{"compound": "HgRb6Se4", "space_group": "P6_3mc, hexagonal", "method": "DFT (r2SCAN)", "remark": "signs depend on the cell's orientation", "SHG tensor component d33 [pm/V]": 5.30, "SHG tensor component d31 [pm/V]": -0.93}
{"compound": "In2BaSe2S2", "space_group": "Cccm, orthorhombic", "system": "300 K", "method": "r2SCAN+rVV10", "frequency ω at which the normalized cumulative κL of 100 nm grains reaches 50% [1/cm]": 39, "frequency ω at which the normalized cumulative κL of 100 nm grains reaches 90% [1/cm]": 112}
{"compound": "ZnAgY2As2O2", "space_group": "P-4m2, tetragonal", "system": "300 K", "method": "DFT (r2SCAN)", "v_median of heat carriers along the axis of largest κ [km/s]": 2.0, "median lifetime of heat-carrying phonons along the direction of highest thermal conductivity [ps]": 1.1}
{"compound": "ZnBa2O3", "space_group": "C2/c, monoclinic", "system": "300 K", "method": "DFT (r2SCAN)", "percentage ratio of third-order to harmonic forces under classical thermal sampling": 22, "percent of heat-carrying phonon scattering due to four-phonon processes": 9, "wave-like tunneling share of κL in percent": 21}